Simulation summary

compound; symmetry; system; observed; method; remark; result
Nb4N5; I4/m; (110) surface, 4.8 Å film; -; PBEsol; -; calculated band gap 0.00 eV
Ba3As2O2Se6; P-3m1; -; -; MS1; -; mean electron effective mass 0.34 m_e
Ga₅NPAs₃; Cm, #8; -; -; r2SCAN+D3(BJ)+SOC; doubtful: it includes the strain energy of another functional's geometry; formation energy -0.38 eV/atom
La3Mn2Sb3O14; R-3m; Sn substituting for Sb, 1 in 6; -; TM; -; "net spin moment of the cell 19 μB; largest spin moment on one atom 4.470 μB"
Ba2AlGa3Se8; Pm; -; -; PBEsol; -; mean electron effective mass 0.39 m_e
TiFePd₄; Cmmm, #65; neutral Pd-on-Fe antisite (Pd_Fe), cell size N_atoms = 36; -; r2SCAN+rVV10; doubtful; "density of states within about 0.4 eV of the Fermi level 0.604 states/eV per atom; spin polarisation near the Fermi level -36.17 %; net spin moment of the cell 15.57 μB; largest spin moment on one atom 3.191 μB"
SrSiO3; Pna21; (010) surface, 5.6 Å film; -; optB86b-vdW; -; ionization energy 5.35 eV
(100)-oriented CsNaHgTe₂ surface; I4̄m2, #119; 9.5 Å slab; -; PBEsol; -; electron affinity 3.51 eV
Sr2PtH6; Cmce; (110) surface, 7.7 Å film; -; HSE06; -; calculated smallest direct gap 3.001 eV
L12 Pt3Ag; Pm-3m; Ta substituting for Pt, 1 in 24; -; optB88-vdW; -; density of states within about 0.4 eV of the Fermi level 0.763 states/eV per atom
Heusler NbCo₂Al; -; -; saturation moment per atom = 0.338 μB (at 4.2 or 5 K); optPBE-vdW; -; net magnetic moment 0.50 μB/atom
AgCu2Cl4; P-42m; neutral Ag vacancy, 28-atom cell; -; r2SCAN; -; "mean outward shift of the defect site's first shell of neighbours -0.079 Å; largest shift of a host atom 0.098 Å"
Ti₃Se₅; P1̄, #2; -; -; r2SCAN; -; density of states within about 0.4 eV of the Fermi level 0.595 states/eV per atom
(112̄0)-oriented TiSiC₂ surface; P3m1, #156; 4.9 Å slab; -; WC; doubtful: it includes the strain energy of another functional's geometry; surface energy 2.32 J/m2
MgCu₂Se₂; R3̄m, #166; -; -; MACE-MPA-0 (machine-learned potential); -; "shear modulus (Hill average) 29.52 GPa; Young's modulus (Hill average) 77.78 GPa; elastic constant C11 105.3 GPa; elastic constant C12 51.82 GPa; elastic constant C13 43.28 GPa; elastic constant C33 158.8 GPa"
ordered In₀.₈Ga₀.₂P; I4̄, #82; -; -; PET-MAD-S 1.6+D3(BJ) (machine-learned potential); -; "elastic constant C44 47.45 GPa; Poisson's ratio (Hill average) 0.286; Vickers hardness (empirical estimate) 5.199 GPa; longitudinal speed of sound in a polycrystal 4.948 km/s; transverse speed of sound in a polycrystal 2.707 km/s; elastic Debye temperature 310.8 K"